crystal & functional & remark & Δ$_r$E for separately adsorbed species [eV] \\
\hline
CH$_3$C(C)CH* → CH$_3$C(C)C* + H* on Ni(111) & r2SCAN+rVV10//rev-vdW-DF2 & not checked against measurements & 0.10 \\